formula & system & theory & log10 of the forward rate coefficient in s⁻¹ per surface site at 200 °C, for unit coverages of the reactants & log10 of the forward rate coefficient in s⁻¹ per surface site at 300 °C, for unit coverages of the reactants & log10 of the forward rate coefficient in s⁻¹ per surface site at 400 °C, for unit coverages of the reactants & base-10 logarithm of the per-site reverse rate constant in s⁻¹ at 300 °C and unit coverages \\
\hline
reaction between adsorbed acetylacetonate and adsorbed atomic oxygen forming CH3C(O)CHC(CH2)O* and OH* on Ru(10-11) & acac: acetylacetonate & harmonic transition-state theory on RPBE//rev-vdW-DF2 & 1.4 & 3.5 & 4.9 & 4.1 \\